Simulation summary

r²SCAN+rVV10 run on anti-ReO3-type Na3N finished: 400–700 nm absorption cross section per volume of a sphere in water in the small-particle limit = 22 μm²/μm³, 700–1350 nm absorption cross section per volume of a sphere in water in the small-particle limit = 9.6 μm²/μm³
r²SCAN+rVV10 run on Cs3KAg2Sb2 [Pm] finished: electron m* (∥ b) = 0.30 m0, effective mass m_n* for electrons 6° away from the a axis = 0.56 m0, m_e* at 6° from the ab-plane normal = 1.2 m0
hybrid DFT (HSE06) run on RbLaMgTe3 [Cmcm] finished: theoretical band gap E_g = 2.49 eV
DFT (r2SCAN) run on Sc4TaRh5 [P4/mmm] finished: CIELAB lightness L* = 71, CIE a* = 7, CIE 1976 b* coordinate = 13, colour coordinate C* (CIELAB) = 15
r²SCAN+rVV10 run on Ba6TeS5 [C2/m] finished: volume = 34.3 Å^3/atom
r²SCAN+U run on ZnNiO2 [R-3m] finished: 11 component of the elastic stiffness tensor in Voigt notation = 322 GPa, 12 component of the elastic stiffness tensor in Voigt notation = 147 GPa, 13 component of the elastic stiffness tensor in Voigt notation = 140 GPa, 33 component of the elastic stiffness tensor in Voigt notation = 324 GPa, 44 component of the elastic stiffness tensor in Voigt notation = 80.9 GPa, 14 component of the elastic stiffness tensor in Voigt notation = -8.4 GPa
DFT (r2SCAN) run on CaLa14Mg [P4/mmm] finished: volume = 37.9 Å^3/atom
r²SCAN+rVV10 run on SrCu2Sb2O4Se2 [I4/mmm] finished: imaginary dielectric function ε_2 (interband only) at 3 eV = 2.8, imaginary dielectric function ε_2 (interband only) at 5 eV = 5.1
r²SCAN+SOC run on Li6Hf2ZrN6 [P-31m] finished: E_g (r2SCAN+SOC) = 2.17 eV
r²SCAN+rVV10 run on La6Sn2Te3Se [C2/m] finished: (ρλ)_max (worst transport axis) = 33.1 ×10⁻¹⁶ Ω m²
DFT (r2SCAN) run on Ti3Ni2Pd3 [Immm] finished: Ti 3d partial density of states at the Fermi level per eV per Ti atom = 1.04, Ni 3d partial density of states at the Fermi level per eV per Ni atom = 0.49, Pd 4d partial density of states at the Fermi level per eV per Pd atom = 0.21
DFT (r2SCAN) run on Rh2IrPd [R-3m] finished: (ρλ)_max (worst transport axis) = 6.05 ×10⁻¹⁶ Ω m²
r²SCAN+rVV10 run on RbAt2F [P4/mmm] finished: theoretical minimum direct energy gap = 0.71 eV, theoretical band gap with SOC = 0.11 eV, theoretical direct band gap with SOC = 0.11 eV
r²SCAN shifted to the HSE06 gap run on LuGaO3 [P63/mmc] finished: ordinary refractive index at 589 nm = 1.97, refractive index for 589 nm light polarised parallel to the c-axis = 1.94
DFT (r2SCAN) run on RaScF5 [Cmcm] finished: m*_DOS (electrons) = 10 m0, conduction-band effective DOS at 300 K = 8.2e+20 per cm³, energy separation to the next conduction band = 0.16 eV, hole eff. mass = 2.2 m0, m*_DOS,h = 5.1 m0, effective density of states at the valence band edge at 300 K = 2.9e+20 per cm³
DFT (r2SCAN) run on La2Ni4AgGe3 [P-4m2] finished: imaginary dielectric function ε_2 (interband only) at 3 eV = 9.6, imaginary dielectric function ε_2 (interband only) at 5 eV = 7.3